First-principles data

| compound | symmetry | method | compression modulus [GPa] | expt. |
|---|---|---|---|---|
| ReSTe | No. 186 | PBE+D3(BJ) | 58 | - |
| NbCoSi | P-62m | PET-OMat-S (machine-learned potential) | 199 | - |
| As$_{4}$In$_{8}$NSb$_{3}$ | No. 156 | PET-OMat-S (machine-learned potential) | 43 | - |
| Mg5S4Se | R3m | PET-OMat-S (machine-learned potential) | 52 | - |
| HfZr | No. 187 | GGA-PBE | 106 | - |
| Al$_{3}$As$_{2}$Sb | No. 156 | GGA-PBEsol | 64 | - |
| Mg2CdZn2O5 | R3m | SevenNet-0+D3(BJ) (machine-learned potential) | 119 | - |
| trigonal Te | No. 152 | GGA-PBEsol | 49 | bulk modulus = 23 GPa (298 K) |